DFT results

We ran PBE0-D3(BJ)/SMD//B3LYP-D4 on the aqueous cleavage of the Ga-O bond of Ga(OH)2(H2O)-OIn(OH)2(H2O) (a cluster model of an oxide of In, Ga, Zn or Sn, such as IGZO or ITO) by H2O2 (keeping its O-O bond) (3 further explicit waters, etchant at 1 mol/L, a path on which the metal first binds the new group) (remark: this method missed its lab check; includes the metal's uptake of water; the metal may hold too few waters; forms with a further bridge, which can be much lower, were left out) and found that its ΔG of the reactant complex vs. separated reactants (25 °C) is -35.1 kJ/mol, its free energy of TS1 (Ga–O formation with H transfer) relative to the isolated reactants at 25 °C is -8.3 kJ/mol, its G(intermediate) − G(separated reactants) at 25 °C (bond intact, new non-aqua ligand on the metal) is -27.8 kJ/mol, its G_rel(TS2) at 25 °C (Ga–O bond rupture, isolated reactants = 0) is 9.7 kJ/mol and its free energy of the product complex with respect to the isolated reactants at 25 °C is -19.8 kJ/mol.